DFT results

formula; space group; case; theory; remark; result
Ag2In2SeSTe2; P1, #1; -; MACE-MPA-0+D3(BJ) (machine-learned potential); -; "v_t (polycrystal) 1.405 km/s; θ_D^el 152.9 K"
PtBr3I; C2/m, #12; -; rVV10; -; "crystal density 6.495 g/cm³; mean NN distance 2.588 angstrom; a 11.44 angstrom; lattice parameter b 7.886 angstrom; c-axis length 8.451 angstrom; β angle of the conventional unit cell 131.1 deg"
TiIrRhAl6; P4mm, #99; -; PET-OMat-S (machine-learned potential); -; "Hill shear modulus 50.03 GPa; Hill Young's modulus E_H 129.5 GPa; C11 202.7 GPa; C12 20.23 GPa; C13 85.45 GPa; C33 160.5 GPa"
YAu2Si2; I4/mmm, #139; with the lattice vectors of YFe2Si2; PET-OMAD-S (machine-learned potential); without LO-TO splitting; highest Γ-point phonon frequency 732 cm-1